When a neutral Zr vacancy in D023 ZrAl3 (space group I4/mmm) (40-atom cell, Al-rich) is calculated with DFT-r2SCAN, the formation energy is 0.80 eV.
When a neutral V$_{\mathrm{Sn}}$ center (site 2 of 2) in orthorhombic ordered Sn$_{0.75}$Ge$_{0.25}$O$_2$ (space group No. 71) (24-atom cell, chemical potentials of the pure elements) is calculated with MACE-MPA-0 (machine-learned potential), the formation energy is 11.18 eV.
When a neutral V$_{\mathrm{Cu}}$ center in rhombohedral copper aluminum titanium oxide (CuAlTi$_2$O$_6$) (space group No. 146) (40-atom cell, chemical potentials of the pure elements) is calculated with DFT-PBEsol, the formation energy is -0.26 eV.
When a neutral V$_{\mathrm{Mg}}$ center in orthorhombic potassium magnesium arsenide (KMgAs) (space group No. 59) (-3% biaxial strain in the (100) plane of the ordered structure, 24-atom supercell, referenced to the pure elements) is calculated with MACE-MPA-0 (machine-learned potential), the formation energy is 2.57 eV.
We ran DFT-PBEsol on a neutral O$_{\mathrm{i}}$ center in rhombohedral scandium oxide (Sc$_2$O$_3$) (space group No. 167) (O-rich limit, 40-atom supercell) and found that its formation energy is 1.20 eV.
We ran AM05 on a neutral Ge vacancy (next to 2 S and 2 Te) in Ge4STe3 (space group Pm) (32-atom cell, from the pure elements) (remark: doubtful: it includes the strain energy of another functional's geometry) and found that its formation energy is -0.10 eV.
When a neutral O$_{\mathrm{i}}$ center in trigonal silicon carbide (SiC) (space group No. 156) (40-atom cell, chemical potentials of the pure elements) is calculated with DFT-PBEsol, the formation energy is 0.96 eV.
When a neutral V$_{\mathrm{Sc}}$ center (site 3 of 3) in monoclinic ordered Sc$_{0.6}$Ga$_{0.2}$Al$_{0.2}$N (space group No. 8) (30-atom cell, chemical potentials of the pure elements) is calculated with DFT-r2SCAN, the formation energy is 9.62 eV.
When a neutral V$_{\mathrm{P}}$ center in rhombohedral ordered AlP$_{0.5}$As$_{0.5}$ (space group No. 160) (52-atom cell, chemical potentials of the pure elements) is calculated with DFT (LDA), the formation energy is 4.21 eV.
When a neutral V$_{\mathrm{Ge}}$ center (site 1 of 2) in trigonal SnGe$_2$S$_3$ (space group No. 156) (24-atom cell, chemical potentials of the pure elements) is calculated with DFT (LDA), the formation energy is 0.71 eV.
When a neutral V$_{\mathrm{O}}$ center (site 1 of 4) in orthorhombic HfSn$_2$SiO$_8$ (space group No. 35) (24-atom cell, chemical potentials of the pure elements) is calculated with DFT-PBEsol, the formation energy is 4.33 eV.
When a neutral V$_{\mathrm{Li}}$ center (2-fold site) in hexagonal lithium arsenide (Li$_3$As) (space group No. 191) (As-rich limit, 32-atom supercell) is calculated with DFT-PBE, the formation energy is 1.23 eV.